Relaxed structures from a DFT study of interstitial Li at the perfect basal screw dislocation in AlN (P63mc)

They can include metastable forms and reference structures, such as a clean host or a free molecule. Learned potentials proposed many of the starting structures, and made any amorphous part.

The defect in the dipole's cell (Al288LiN288, charge +2, net moment 1 μB), relaxed in r2SCAN:
577
Lattice="16.2484 -14.9327 1.5532 16.1962 14.9327 -1.5536 0 0 12.4276" pbc="T T T"
N 22.736 7.166 -0.652
Al 10.143 7.727 -0.58
Al 20.942 7.765 -0.478
N 20.946 9.66 -0.457
N 20.94 4.695 -0.371
Al 11.95 5.269 -0.382
N 11.938 7.168 -0.436
N 17.339 7.172 -0.368
Al 15.548 7.755 -0.359
N 15.548 9.652 -0.362
Al 11.945 10.226 -0.443
Al 17.345 10.243 -0.357
N 15.547 4.684 -0.281
Al 17.34 5.276 -0.292
N 17.327 12.14 -0.292
Al 15.539 12.727 -0.268
N 11.928 2.197 -0.165
Al 20.898 2.801 -0.22
N 17.323 2.192 -0.121
Al 15.534 2.785 -0.132
N 15.557 -0.298 0.118
Al 17.34 0.294 0.094
N 20.939 -0.313 0.179
Al 11.958 0.291 0.159
N 3.77 2.193 0.18
Al 29.082 2.816 0.208
Al 15.555 -2.196 0.265
Al 22.689 0.312 0.255
N 25.395 2.196 0.344
N 11.963 -2.796 0.359
Al 20.943 -2.21 0.38
N 10.2 -0.305 0.352
Al 10.178 -2.191 0.505
Al 7.44 2.78 0.512
N 10.163 -5.269 0.629
Al 22.723 -4.686 0.626
N 22.741 -2.784 0.585
N 7.436 4.678 0.578
Al 25.448 5.279 0.622
Al 6.542 -4.672 0.933
N 9.208 7.156 0.941
Al 23.648 7.768 0.878
N 26.399 -5.308 0.959
N 6.527 -2.774 0.962
Al 26.4 -2.204 1.042
N 23.664 4.682 0.982
Al 9.219 5.254 0.956
Al 23.652 2.794 1.055
N 20.034 7.178 1.092
Al 12.85 7.749 1.125
N 12.85 9.646 1.106
Al 20.037 10.247 1.113
N 28.182 -2.811 1.176
Al 4.738 -2.203 1.172
N 26.422 -0.321 1.196
N 9.178 2.191 1.234
N 12.854 4.684 1.194
Al 20.029 5.287 1.182
N 14.642 7.169 1.193
Al 18.24 7.762 1.177
N 18.242 9.657 1.186
Al 14.647 10.235 1.191
Al 6.48 0.32 1.304
N 18.24 4.688 1.268
Al 14.648 5.27 1.258
N 14.635 12.131 1.266
Al 18.234 12.73 1.27
N 4.719 -0.306 1.372
N 31.782 -0.31 1.434
Al 28.181 0.289 1.403
N 14.631 2.193 1.438
N 20 2.19 1.372
Al 12.843 2.787 1.376
Al 18.217 2.79 1.41
Al 1.126 0.292 1.46
N 14.656 -12.746 1.676
Al 18.239 -12.143 1.697
N 12.873 -0.3 1.728
N 18.247 -0.303 1.673
Al 14.651 0.292 1.654
Al 20.023 0.301 1.685
N 28.145 2.185 1.725
N 18.249 -10.245 1.84
N 14.658 -2.788 1.836
Al 18.245 -2.201 1.833
Al 4.679 2.798 1.775
N 12.876 -10.236 1.931
Al 20.04 -9.651 1.926
Al 14.669 -9.646 1.859
N 14.656 -7.756 1.918
Al 18.244 -7.17 1.931
N 18.246 -5.275 1.92
Al 14.655 -4.682 1.918
N 20.039 -2.794 1.932
Al 12.866 -2.197 1.884
N 23.731 -0.305 1.944
Al 9.222 0.272 1.897
N 6.435 2.173 1.934
Al 26.373 2.803 1.912
N 20.038 -7.757 2.014
Al 12.862 -7.163 1.994
N 12.863 -5.274 2.004
Al 20.036 -4.691 1.993
N 9.24 -2.776 2.104
N 26.378 4.68 2.127
Al 6.497 5.258 2.118
N 9.245 -7.761 2.179
Al 23.661 -7.188 2.228
N 23.677 -5.277 2.187
Al 9.251 -4.674 2.198
Al 23.671 -2.204 2.151
N 7.458 -5.266 2.462
Al 25.468 -4.698 2.479
N 25.461 -2.794 2.545
Al 7.458 -2.188 2.505
Al 22.73 5.275 2.545
N 22.735 7.169 2.457
Al 10.135 7.738 2.503
N 10.159 4.679 2.553
Al 20.942 7.765 2.629
N 20.946 9.661 2.649
Al 11.943 10.221 2.649
N 3.826 -2.79 2.724
N 7.502 -0.293 2.713
N 22.661 2.166 2.721
N 20.938 4.696 2.735
Al 11.948 5.269 2.721
N 11.933 7.169 2.666
N 17.339 7.171 2.739
Al 15.548 7.754 2.744
N 15.546 9.651 2.74
Al 17.343 10.243 2.747
Al 29.096 -2.214 2.769
Al 25.442 0.263 2.775
Al 10.155 2.791 2.776
N 15.547 4.682 2.826
Al 17.339 5.276 2.814
N 17.33 12.139 2.816
Al 15.543 12.725 2.835
N 29.097 -0.318 2.926
N 11.931 2.191 2.944
Al 20.903 2.802 2.882
N 2.027 -0.305 2.986
Al 3.809 0.303 2.974
Al 30.88 0.287 3.004
N 17.322 2.192 2.987
Al 15.534 2.784 2.975
N 17.342 -12.744 3.228
Al 15.561 -12.144 3.246
N 15.557 -0.298 3.226
Al 17.34 0.294 3.2
N 20.945 -0.313 3.284
Al 11.959 0.288 3.266
Al 22.699 0.317 3.345
N 3.772 2.194 3.288
Al 29.063 2.791 3.294
N 15.56 -10.25 3.395
Al 17.352 -9.653 3.403
N 17.348 -2.788 3.395
Al 15.554 -2.196 3.373
N 25.401 2.167 3.448
N 20.95 -10.235 3.478
Al 11.969 -9.643 3.51
N 17.346 -7.759 3.476
Al 15.554 -7.165 3.473
N 15.554 -5.273 3.473
Al 17.345 -4.684 3.465
N 11.963 -2.795 3.467
Al 20.945 -2.212 3.483
N 10.199 -0.304 3.46
N 11.953 -7.754 3.556
Al 20.948 -7.179 3.582
N 20.957 -5.278 3.558
Al 11.959 -4.686 3.565
Al 10.177 -2.19 3.612
Al 7.441 2.783 3.618
Al 10.159 -7.164 3.718
N 10.163 -5.27 3.737
Al 22.745 -4.691 3.716
N 22.741 -2.789 3.689
N 7.436 4.681 3.682
Al 25.448 5.273 3.727
N 22.745 -7.771 3.754
N 26.393 -5.292 4.027
Al 6.542 -4.672 4.04
N 9.209 7.161 4.039
Al 23.648 7.767 3.985
N 6.527 -2.774 4.069
Al 26.403 -2.215 4.132
Al 23.659 2.787 4.138
N 23.665 4.676 4.085
Al 9.221 5.257 4.056
N 20.035 7.177 4.199
Al 12.852 7.746 4.22
N 12.853 9.643 4.207
Al 20.039 10.248 4.219
N 28.186 -2.816 4.294
Al 4.738 -2.203 4.278
N 26.43 -0.331 4.318
N 9.179 2.195 4.345
N 12.854 4.684 4.301
Al 20.03 5.286 4.289
N 14.642 7.167 4.298
Al 18.242 7.76 4.283
N 18.244 9.655 4.29
Al 14.651 10.231 4.291
Al 6.481 0.322 4.411
N 18.241 4.687 4.375
Al 14.649 5.268 4.363
N 14.64 12.129 4.376
Al 18.239 12.731 4.374
N 4.72 -0.305 4.48
N 31.782 -0.31 4.537
Al 28.189 0.279 4.489
N 14.632 2.194 4.546
N 20.003 2.189 4.477
Al 12.844 2.786 4.482
Al 18.22 2.789 4.516
Al 1.125 0.292 4.563
N 14.649 -12.748 4.778
Al 18.242 -12.142 4.804
N 12.873 -0.298 4.837
N 18.248 -0.303 4.779
Al 14.652 0.293 4.761
Al 20.024 0.3 4.786
N 28.149 2.174 4.834
N 18.251 -10.245 4.948
N 14.657 -2.787 4.943
Al 18.247 -2.201 4.939
Al 4.679 2.799 4.883
N 12.87 -10.253 5.033
Al 14.663 -9.653 4.964
Al 20.041 -9.651 5.031
N 14.653 -7.76 5.026
Al 18.245 -7.17 5.036
N 18.249 -5.274 5.025
Al 14.654 -4.682 5.026
N 20.041 -2.795 5.037
Al 12.865 -2.195 4.992
Al 9.223 0.275 5.006
N 6.436 2.178 5.043
Al 26.376 2.783 5.007
N 20.04 -7.757 5.118
Al 12.861 -7.164 5.101
N 12.863 -5.275 5.112
Al 20.04 -4.692 5.093
N 23.734 -0.314 5.058
N 9.24 -2.774 5.212
Al 23.663 -2.209 5.248
N 26.375 4.663 5.236
Al 6.497 5.258 5.222
N 9.244 -7.765 5.288
Al 23.659 -7.191 5.329
N 23.67 -5.284 5.294
Al 9.251 -4.673 5.305
Al 25.46 -4.717 5.54
N 7.459 -5.266 5.57
N 25.451 -2.813 5.628
Al 7.458 -2.187 5.611
Al 22.732 5.271 5.648
N 22.736 7.166 5.564
Al 10.141 7.729 5.592
N 10.156 4.697 5.664
Al 20.942 7.764 5.736
Al 11.949 10.21 5.743
N 3.829 -2.789 5.831
N 7.502 -0.291 5.82
N 22.667 2.164 5.826
N 20.941 4.694 5.842
Al 11.95 5.271 5.825
N 11.936 7.172 5.769
N 17.343 7.169 5.846
Al 15.553 7.747 5.846
N 15.555 9.643 5.839
N 20.946 9.66 5.756
Al 29.103 -2.217 5.867
Al 25.445 0.244 5.868
Al 10.153 2.801 5.886
N 15.548 4.684 5.934
Al 17.343 5.274 5.922
Al 17.351 10.24 5.85
N 17.341 12.137 5.92
Al 15.562 12.723 5.932
N 29.103 -0.32 6.025
Al 20.906 2.801 5.986
N 2.022 -0.304 6.094
Al 3.807 0.304 6.082
Al 30.888 0.286 6.103
N 11.93 2.201 6.053
N 17.325 2.192 6.095
Al 15.536 2.785 6.082
N 17.34 -12.744 6.332
Al 15.559 -12.145 6.346
N 15.558 -0.297 6.333
Al 17.342 0.294 6.307
N 20.94 -0.315 6.389
Al 11.958 0.294 6.374
Al 22.688 0.316 6.439
N 3.77 2.194 6.394
Al 29.077 2.805 6.384
N 15.559 -10.252 6.501
Al 17.351 -9.653 6.509
N 17.349 -2.788 6.501
Al 15.555 -2.195 6.48
N 20.95 -10.235 6.585
Al 11.965 -9.649 6.61
N 17.347 -7.759 6.582
Al 15.554 -7.166 6.578
N 15.555 -5.273 6.579
Al 17.347 -4.684 6.57
N 11.962 -2.794 6.574
Al 20.943 -2.213 6.589
N 10.199 -0.301 6.568
N 25.414 2.136 6.578
N 11.951 -7.759 6.661
Al 20.945 -7.18 6.687
N 20.951 -5.279 6.664
Al 11.959 -4.684 6.671
Al 10.177 -2.188 6.72
Al 7.444 2.791 6.726
Al 10.159 -7.164 6.823
N 10.163 -5.27 6.844
Al 22.733 -4.694 6.813
N 22.743 -2.792 6.795
N 7.442 4.696 6.791
Al 25.448 5.274 6.831
N 22.743 -7.773 6.858
N 26.396 -5.299 7.109
Al 6.542 -4.672 7.147
Al 23.648 7.765 7.092
N 6.527 -2.774 7.176
Al 26.386 -2.273 7.175
Al 23.659 2.788 7.244
N 23.669 4.672 7.191
Al 9.225 5.279 7.17
N 9.217 7.21 7.157
N 20.037 7.176 7.307
Al 12.858 7.737 7.32
N 12.867 9.64 7.304
Al 20.039 10.247 7.327
N 28.187 -2.818 7.406
Al 4.738 -2.202 7.386
N 12.852 4.7 7.413
Al 20.034 5.285 7.396
N 14.646 7.169 7.406
Al 18.243 7.76 7.391
N 18.242 9.656 7.4
Al 14.681 10.21 7.394
N 26.442 -0.369 7.466
Al 6.481 0.325 7.516
N 9.179 2.2 7.451
N 18.245 4.686 7.483
Al 14.652 5.269 7.472
N 14.683 12.109 7.48
Al 18.239 12.729 7.485
N 4.72 -0.304 7.587
N 31.768 -0.314 7.65
Al 28.217 0.321 7.555
N 20.012 2.188 7.586
Al 12.842 2.796 7.592
Al 18.224 2.789 7.624
Al 1.121 0.291 7.674
N 14.629 2.198 7.653
N 14.653 -12.75 7.882
Al 18.239 -12.143 7.91
N 12.873 -0.297 7.943
N 18.249 -0.303 7.886
Al 14.651 0.295 7.868
Al 20.025 0.298 7.894
N 28.173 2.186 7.933
N 14.658 -2.787 8.049
Al 18.248 -2.201 8.046
Al 4.678 2.799 7.989
N 12.871 -10.247 8.136
N 18.25 -10.245 8.055
Al 20.04 -9.651 8.138
Al 14.666 -9.65 8.07
N 14.654 -7.759 8.133
Al 18.244 -7.169 8.143
N 18.249 -5.274 8.133
Al 14.655 -4.681 8.131
N 20.044 -2.795 8.145
Al 12.866 -2.194 8.099
Al 9.223 0.278 8.114
N 6.437 2.183 8.147
Al 26.412 2.796 8.095
N 20.04 -7.756 8.226
Al 12.861 -7.164 8.204
N 12.863 -5.275 8.217
Al 20.04 -4.693 8.202
N 23.697 -0.313 8.155
N 9.239 -2.774 8.318
N 26.376 4.663 8.342
Al 6.495 5.256 8.333
N 9.246 -7.767 8.394
Al 23.642 -7.2 8.435
N 23.641 -5.294 8.399
Al 9.25 -4.672 8.412
Al 23.654 -2.213 8.358
Al 25.412 -4.769 8.579
N 7.459 -5.268 8.677
N 25.458 -2.845 8.709
Al 7.458 -2.185 8.718
N 22.738 7.161 8.672
Al 10.13 7.78 8.721
N 10.157 4.703 8.767
Al 22.737 5.266 8.758
Al 20.944 7.763 8.843
N 3.829 -2.79 8.939
N 7.501 -0.288 8.926
Al 25.329 0.324 8.904
Al 11.943 5.29 8.935
N 11.922 7.217 8.879
N 20.947 9.659 8.864
Al 12.037 10.169 8.87
Al 29.184 -2.28 8.956
N 22.686 2.162 8.954
Al 10.153 2.804 8.991
N 15.549 4.685 9.041
N 20.945 4.691 8.951
Al 17.343 5.275 9.029
N 17.342 7.17 8.953
Al 15.551 7.749 8.963
N 15.549 9.647 8.961
Al 17.349 10.241 8.964
N 17.337 12.138 9.033
N 29.045 -0.352 9.147
Al 20.912 2.799 9.097
Al 15.557 12.726 9.061
Li 27.186 -1.133 9.185
N 2.022 -0.306 9.2
Al 3.807 0.303 9.188
Al 30.866 0.277 9.217
N 11.927 2.2 9.157
N 17.325 2.192 9.2
Al 15.536 2.786 9.189
N 17.337 -12.746 9.44
N 15.558 -0.296 9.439
Al 17.341 0.294 9.414
Al 15.556 -12.149 9.454
N 20.936 -0.318 9.501
Al 11.958 0.293 9.48
N 3.769 2.193 9.5
Al 29.082 2.827 9.499
N 15.558 -10.254 9.608
Al 17.351 -9.654 9.615
N 17.35 -2.787 9.608
Al 15.555 -2.195 9.586
Al 22.677 0.308 9.577
N 20.949 -10.235 9.692
Al 11.971 -9.639 9.715
N 17.346 -7.759 9.689
Al 15.555 -7.163 9.684
N 15.555 -5.271 9.685
Al 17.347 -4.683 9.677
N 11.962 -2.794 9.68
Al 20.944 -2.217 9.7
N 10.199 -0.302 9.674
N 25.432 2.153 9.673
N 11.951 -7.754 9.767
Al 20.942 -7.179 9.796
N 20.953 -5.277 9.775
Al 11.959 -4.685 9.777
Al 10.178 -2.189 9.826
Al 7.443 2.788 9.834
Al 10.158 -7.16 9.929
N 10.163 -5.268 9.95
Al 22.736 -4.693 9.939
N 22.754 -2.789 9.908
N 7.441 4.693 9.899
Al 25.452 5.279 9.944
N 22.74 -7.775 9.968
Al 23.649 7.768 10.198
N 26.376 -5.118 10.263
Al 6.542 -4.671 10.254
Al 26.337 -3.019 10.344
N 6.528 -2.773 10.283
N 23.675 4.664 10.305
Al 9.222 5.277 10.273
N 9.214 7.206 10.252
Al 23.629 2.78 10.415
N 20.035 7.176 10.413
N 12.862 9.642 10.443
Al 20.039 10.247 10.435
N 28.178 -2.819 10.466
Al 4.738 -2.202 10.493
N 26.401 -0.021 10.517
N 12.851 4.697 10.511
Al 20.032 5.285 10.503
N 14.643 7.168 10.514
Al 12.855 7.743 10.455
Al 18.242 7.76 10.499
N 18.243 9.655 10.509
Al 14.661 10.237 10.518
Al 6.481 0.323 10.623
N 9.178 2.196 10.554
N 18.243 4.687 10.59
Al 14.65 5.269 10.579
N 14.625 12.136 10.581
Al 18.238 12.731 10.595
N 4.719 -0.305 10.693
N 20.007 2.189 10.691
Al 12.842 2.793 10.695
Al 18.221 2.789 10.73
N 31.77 -0.311 10.751
Al 1.121 0.292 10.777
Al 28.24 0.388 10.769
N 14.629 2.197 10.758
N 14.644 -12.759 10.991
Al 18.239 -12.143 11.017
N 12.873 -0.298 11.049
N 18.247 -0.303 10.994
Al 14.651 0.294 10.975
Al 20.021 0.299 11.007
N 28.181 2.246 11.055
Al 4.678 2.798 11.096
N 12.876 -10.231 11.238
N 18.249 -10.245 11.161
Al 20.04 -9.651 11.246
Al 14.67 -9.642 11.176
N 14.656 -7.753 11.238
N 18.248 -5.274 11.24
Al 14.655 -4.681 11.238
N 14.658 -2.787 11.156
Al 12.866 -2.195 11.205
Al 18.246 -2.201 11.154
Al 9.222 0.275 11.22
N 20.04 -7.756 11.334
Al 12.862 -7.163 11.313
Al 18.244 -7.17 11.251
N 12.863 -5.274 11.323
Al 20.037 -4.692 11.312
N 20.042 -2.795 11.253
N 23.73 -0.301 11.277
N 6.435 2.179 11.253
Al 26.395 2.812 11.254
N 9.239 -2.775 11.424
N 26.383 4.684 11.447
Al 6.495 5.253 11.445
N 9.245 -7.764 11.499
Al 23.638 -7.205 11.55
N 23.641 -5.302 11.523
Al 9.251 -4.673 11.519
Al 23.671 -2.192 11.476
N 7.459 -5.266 11.783
Al 7.458 -2.186 11.825
Al 25.391 -4.792 11.908
N 25.433 -2.85 11.902
N 10.156 4.693 11.87
Al 22.732 5.274 11.869
N 3.829 -2.79 12.046
N 7.501 -0.29 12.033
Al 29.087 -2.199 12.089
Al 25.408 0.319 12.134
N 22.659 2.165 12.058
Al 10.152 2.798 12.095
N 2.023 -0.304 12.305
N 29.098 -0.305 12.257
Al 3.808 0.303 12.294
Al 30.89 0.291 12.334
N 17.337 -12.745 12.546
Al 15.556 -12.145 12.564
N 15.557 -10.251 12.713
Al 17.351 -9.653 12.723
N 17.349 -2.788 12.715
N 20.949 -10.236 12.799
Al 11.975 -9.641 12.828
N 17.346 -7.759 12.796
Al 15.555 -7.162 12.793
N 15.555 -5.271 12.793
Al 17.346 -4.683 12.785
N 11.955 -7.753 12.875
Al 20.944 -7.181 12.907
N 20.947 -5.28 12.884
Al 11.96 -4.686 12.884
Al 10.16 -7.163 13.037
N 22.742 -7.778 13.083
